## alpha-cristobalite SiO₂ (101) surface carrying 4.9 × 10¹⁴ single silanols/cm², band of the rock of CH3 bonded to C (the higher in wavenumber of 2 such; 2 modes per cell) at the reacting site after the step O-H* + Hf(MeCp)2Me(OMe) → O-Hf(MeCp)2Me* + MeOH, in-plane cell area of 1.6 nm²
r²SCAN+rVV10 results
remark: not checked against measurements; the product may have lower forms
surface-normal component of the infrared intensity per cell: 49 km/mol